Nb at Hf's lattice site in an m-HfO₂(010) stack between TiN(001) electrodes, 3.1 Å from the electrode's outer plane at interface 1, in the monoclinic HfO2, at a site bonded to 7 O, 9.4×10¹³ per cm²
functional: DFT-PBEsol
remark: one site in one model; includes another atom's leaving its site; includes a wider rearrangement of the stack; another form of the defect shifts it differently; only its sign was checked against measurements
electron barrier shift (positive for an increase in effective work function): 0.08 eV